First-principles data

Calculations on rhombohedral NaInSe2 (10-14)/cubic calcium sulfide (100) with r²SCAN+rVV10 yield an ideal work of separation (W_sep) of 0.911 J m⁻², a shortest film–substrate distance of 2.79 angstrom and an interface dipole (ID) of 0.830 eV.
Calculations on cubic YZn (110)/zircon-type thorium silicate (110) with r²SCAN+rVV10 (remark: this method failed a lab check: work of separation) yield an ideal work of separation (W_sep) of 1.52 J m⁻².
Calculations on hexagonal Ru2B3 (10-12)/orthorhombic AlGaN2 (010) [wurtzite (10-10)] with r²SCAN+rVV10 (remark: this method failed a lab check: work of separation) yield an ideal work of separation (W_sep) of 2.74 J m⁻².
Calculations on rhombohedral antimony (0001)/orthorhombic germanium monosulfide (100) with r²SCAN+rVV10 (remark: this method failed a lab check: work of separation) yield an ideal work of separation (W_sep) of 0.345 J m⁻².